When AuCaSrAsO6 (No. 8) is calculated with HSE06, the alloy formation enthalpy from the C2/m parent compounds Sr2AuAsO6 and Ca2AuAsO6 is 9.236 meV atom⁻¹.